crystal & case & functional & remark & result \\
\hline
a-HfO$_{2}$ with 6.7 OH/nm² & reaction O-H* + Ta(NMe2)5 → O-Ta(NMe2)4* + HNMe2 (first ligand exchange), surface cell area 1.19 nm² & RPBE//r²SCAN+rVV10 & not checked against measurements; a more strongly bound state lies off this path; one patch of a glass that a learned potential made & E$_{ads}$ before reaction (negative = bound) 0.56 eV \\
α-cristobalite SiO$_{2}$(101) with 4.9 single Si-OH groups per nm² & reaction Hf-O-H* + GaMe3 → Hf-O-GaMe2* + CH4 (next cycle's ligand exchange; following O-H* + HfCl4 → O-HfCl3* + HCl and then O-HfCl3* + H2O → O-HfCl2(OH)* + HCl and then O-HfCl2(OH)* + H2O → O-HfCl(OH)2* + HCl and then O-HfCl(OH)2* + H2O → O-Hf(OH)3* + HCl; the grafted Hf is bonded to one O and one OH of the surface), surface cell area 1.63 nm² & r²SCAN+rVV10 & not checked against measurements & E$_{ads}$ before reaction (negative = bound) -0.89 eV; ΔE$_{rxn}$ from the separated reactants to the separated products -1.46 eV; E$_{rxn}$ at the most stable site found (separated products vs. separated reactants) -1.61 eV; ΔE$_{rxn}$ from the separated reactants to the adsorbed products, prior to desorption -1.59 eV; desorption energy of the volatile product 0.13 eV \\